First-principles data

LAK on r2SCAN geometries run on heavily cadmium-doped InAlP₂ (P-4m2) with 12.5% aluminum-site substitution (1.4×10²¹ cm⁻³), ordered alloy phase, periodic dopants in the neutral charge state, undoped r2SCAN lattice vectors, spin-orbit effects omitted (remark: the same calculation in HSE06 missed its lab check) finished: optical effective mass along c (undoped host with as many holes in rigid bands) = 0.758 m_e, optical effective mass perpendicular to c (undoped host with as many holes in rigid bands) = 0.720 m_e
r2SCAN+rVV10 run on As₂Se₃ (amorphous), reaction As-As + HCl → As-Cl + H-As of one molecule with one As-As bond, typical homopolar bond of 2.48 Å, target As with 2 Se and 1 As neighbours, departing As with 2 Se and 1 As making 97° and 102° with the bond (remark: barely checked against measurements; a learned potential made the glass; probably about 0.2 eV too low, to judge by coupled cluster on molecules; the attacked bond doesn't fully break) finished: transition-state energy (relative to the free gas and the empty glass) = 1.14 eV, activation barrier (from the molecule's lowest state beside the bond) = 1.35 eV
r2SCAN+rVV10 run on AlN(0001) surface, elsewhere covered by H, reaction N2H4(g) + C2H5* → N2H3* + C2H6(g) (exchange with a surface group; the molecule's H atom bonds to the surface group's C atom, and the rest of the molecule stays on the surface) at a surface Al atom, H on three top atoms in four, a neighbouring Al bears H, 1.00 nm² cell (remark: the surface rearranged as it relaxed) finished: zero-point correction to the activation barrier (from the adsorbed state) = -0.14 eV, zero-point correction to the transition-state energy (relative to the separated reactants) = -0.05 eV, zero-point correction to the adsorption energy before reaction = 0.10 eV, zero-point correction to the reaction energy (from the separated reactants to the separated products) = 0.06 eV
optB88-vdW on rev-vdW-DF2 geometries run on bare tetragonal SrTiO3(001), SrO-ended, ordered monolayer of the amine C18H39N (R-NH2 → RNH2*, R = octadecyl), surface density 3.3 molecules per nm², 1 in each cell (remark: this kind of calculation missed its lab check; such changes were mostly too negative) finished: change in work function on coating (the step in the vacuum level, with no band bending) = 0.19 eV
rev-vdW-DF2 run on CHCHCCHCCHCH adsorbed on Al/Cu-terminated η2-CuAl(001) (axes b < c < a) (remark: this method missed its lab check) finished: formation energy (against CH4(g) and H2(g)) = 8.30 eV
HSE06 ΔSCF on r2SCAN geometries run on monoclinic HfO2 (space group P21/c), N on O's site next to interstitial Cu, charge 0, on the O site with 4 Hf at 2.14 to 2.25 Å, atom: N with 1 Cu at 1.92 Å and 4 Hf at 2.16 to 2.27 Å, part of the defect (remark: such values missed their lab check) finished: core-level N 1s binding-energy shift (relative to N on O's site at charge -1) = 0.86 eV
binary-encounter-Bethe (BEB) theory on G0W0 levels//ωB97X-D3(BJ) run on gaseous Ru(allyl)I(CO)2, name: (allyl)dicarbonyliodoruthenium (remark: not checked against measurements) finished: peak total electron-impact ionization cross section = 25.4 Å², electron energy at the peak of the ionization cross section = 72 eV
BEEF-vdW on rev-vdW-DF2 geometries run on adsorbate-free Cu(110) surface, ordered monolayer of the phosphonic acid C6H7O3P (R-PO(OH)2 → RPO3H* + ½ H2, R = phenyl), surface density 3.19 molecules per nm², 2 in each cell (remark: this kind of calculation missed its lab check; such changes were mostly too negative; a thicker slab binds a little more weakly) finished: change in work function on coating = -1.04 eV
r2SCAN meta-GGA run on interstitial Zr in amorphous Ta₄N, initial guess: largest voids, structure relaxed, mean across sites (remark: a learned potential made the glass) finished: Bader charge of Zr (at the easiest hop's saddle) = 1.00 e, Bader volume of Zr (at the easiest hop's saddle) = 15.2 Å³, magnetic moment of Zr (at the easiest hop's saddle) = 0 μB, distance from Zr to its nearest atom (at the easiest hop's saddle) = 2.31 Å
ωB97M-V//ωB97X-D3(BJ) run on the gas-phase dissociative ionization e⁻ + PMe2(NiPr2) → PMe(NiPr2)⁺ + CH3 + 2 e⁻ (remark: not checked against measurements) finished: thermochemical threshold energy at 0 K = 8.89 eV
DFT (PBEsol) run on polar orthorhombic (Pca21) Hf0.5Zr0.5O2 with Li on 6.25% of the cation sites and compensating vacancies on 4.69% of the O sites, stress-free, one quasi-random Hf15Zr15Li2O61 cell, uniform polarization reversal through the tetragonal structure (remark: not checked against measurements; the polar phase is strongly distorted) finished: switching barrier = 15.2 meV per formula unit, energy of the reversed state relative to the start, with the dopants left in place = 9.9 meV per formula unit, spontaneous polarization (half the charge switched along c) = 38.9 μC/cm²
r2SCAN meta-GGA run on amorphous ternary oxide containing indium and zinc in a mole ratio of 1 to 3, O atom (of a hydroxyl; neighbours Zn at 1.99 Å (which has 4 O), Zn at 1.99 Å (4 O), Zn at 1.99 Å (4 O); H at 1.033 Å; 1.03 Å from the defect) at interstitial H (charge +1; as a hydroxyl; nearest metals Zn at 2.4 Å, Zn at 2.4 Å, Zn at 2.5 Å, Zn at 2.5 Å and In at 3.0 Å) (remark: such values missed their lab check; a learned potential made the glass; includes a lasting rearrangement of the glass; the sign means little, as η is near 1) finished: quadrupole coupling C_Q of ¹⁷O = 2.45 MHz, field-gradient asymmetry η = 0.86